rhombohedral Hf₃Co₈Cu (R3m) | r2SCAN | energy of the cheapest swap of two unlike atoms: -0.77 eV
alpha-Ag₃VO₄ | r2SCAN | energy of the cheapest swap of two unlike atoms: 3.08 eV
cubic Co₇Ni (Fm-3m) | r2SCAN | energy of the cheapest swap of two unlike atoms: -0.06 eV
orthorhombic CsLaCdSe₃ (Cmcm) | HSE06 | energy of the cheapest swap of two unlike atoms: 1.97 eV